First-principles data

compound  symmetry  method  result
SiGe  Amm2  PBE0  calculated smallest direct gap 1.803 eV
TiFeCl6  R3  optB88-vdW  largest atomic spin magnetic moment 3.557 μB